DFT results

Al2In(10-10) surface (P-3m1) (8.0 Å thick layer) was studied in PBE+D3(BJ), where its electronic density of states near the Fermi level (within about 0.2 eV) equals 0.492 states/eV per atom.
Cu3Ni2(110) surface (I4/mmm) (7.0 Å thick layer) was studied in DFT (PBEsol) (remark: doubtful), where its electronic density of states near the Fermi level (within about 0.2 eV) equals 1.010 states/eV per atom.
A slab model of the (010) surface of titanium monosilicide (thickness ≈ 8 Å) was studied in r2SCAN meta-GGA, where its electronic density of states near the Fermi level (within about 0.2 eV) equals 0.729 states/eV per atom.
CGa2O (R3m) was studied in DFT (PBE), where its electronic density of states near the Fermi level (within about 0.2 eV) equals 0.126 states/eV per atom.
A slab model of the (001) surface of titanium disilicide (thickness ~9 Å, Zr replacing the outermost Ti atoms) was studied in DFT (PBEsol), where its electronic density of states near the Fermi level (within about 0.2 eV) equals 0.618 states/eV per atom.
Within DFT (PBE), nickel monoaluminide(11-20) surface (R-3m) (5.4 Å thick layer) is found to have an electronic density of states near the Fermi level (within about 0.2 eV) of 0.593 states/eV per atom.
In4Ni(110) surface (Ccce) (5.6 Å thick layer) was studied in DFT (PBE), where its electronic density of states near the Fermi level (within about 0.2 eV) equals 0.674 states/eV per atom.
A sheet of 1T-TiSSe (P3m1) (4 layers) was studied in PW91, where its electronic density of states near the Fermi level (within about 0.2 eV) equals 0.226 states/eV per atom.
Within RPBE, ordered TiGa0.5Al0.5(110) surface (Pmmm) (4.6 Å thick layer) is found to have an electronic density of states near the Fermi level (within about 0.2 eV) of 1.618 states/eV per atom.
Within rev-vdW-DF2, As2BaCu2 (I4/mmm) is found to have an electronic density of states near the Fermi level (within about 0.2 eV) of 0.449 states/eV per atom.
The (101) surface of Zr2Fe (I4/mcm) (8.3 Å film) was studied in r2SCAN meta-GGA, where its electronic density of states near the Fermi level (within about 0.2 eV) equals 1.136 states/eV per atom.
Al2W(100) surface (Cmmm) (7.3 Å thick layer) was studied in DFT-LDA, where its electronic density of states near the Fermi level (within about 0.2 eV) equals 0.773 states/eV per atom.
COTi2(10-10) surface (R-3m) (4.3 Å thick layer) was studied in DFT (PBEsol), where its electronic density of states near the Fermi level (within about 0.2 eV) equals 0.706 states/eV per atom.
Within vdW-DF2, CGeSeZn (R3m) (remark: doubtful) is found to have an electronic density of states near the Fermi level (within about 0.2 eV) of 0.033 states/eV per atom.
Within BLYP, D023 zirconium trialuminide (I4/mmm) is found to have an electronic density of states near the Fermi level (within about 0.2 eV) of 0.261 states/eV per atom.
ordered Hf0.5Zr0.5Si(010) surface (Pmc2_1) (10.5 Å thick layer) was studied in DFT (PBEsol), where its electronic density of states near the Fermi level (within about 0.2 eV) equals 0.649 states/eV per atom.